Simulation summary

DFT (r2SCAN) run on Ba2 Ga2 Zn1 [C2/m] finished: states at the Fermi level = 0.69 per eV per atom
DFT (r2SCAN) run on CaRh4Zn8 [I4/mmm] finished: states at the Fermi level = 0.32 per eV per atom
DFT (r2SCAN) run on NdNiGe3 [Cmmm] finished: states at the Fermi level = 0.26 per eV per atom
DFT (r2SCAN) run on A15 Nb3Ir finished: states at the Fermi level = 0.54 per eV per atom